DFT results

[PBEsol] CsRb2SbF6 (space group No. 146): total (electronic + ionic) dielectric constant = 8.4
[PBEsol] Cs2Na2ZrS3Se (space group No. 1): total (electronic + ionic) dielectric constant = 6.4
[PBEsol] HgTa2O6 (space group No. 44): total (electronic + ionic) dielectric constant = 111.9
[r2SCAN] CsAuZnSe2 (space group Cmme), +2.25% shear strain between [001] and [100]: total (electronic + ionic) dielectric constant = 9.6
[PBEsol] Na2AlI3 (space group No. 71): total (electronic + ionic) dielectric constant = 19.9
[r2SCAN] tetragonal YOF (space group No. 129), sheared by +4.5% between the [110] and [001] axes: total (electronic + ionic) dielectric constant = 13.6
[PBEsol] SiO2 (space group No. 122), +3% uniaxial deformation along [110], cell otherwise fixed: total (electronic + ionic) dielectric constant = 3.9; vs experiment: unstrained SiO2 (phase not stated): static permittivity 4 (298 K)
[r²SCAN+D3(BJ)-ATM] BaBiPO6 (space group No. 149): total (electronic + ionic) dielectric constant = 12.2